First-principles data

monoclinic H₂Pb₂Se₂BrCl [Cm, monoclinic]; HSEsol (remark: doubtful: it includes the strain energy of another functional's geometry); ΔH_mix relative to HPbSeBr (C2/m) and HPbSeCl (C2/m): -0.735 meV per atom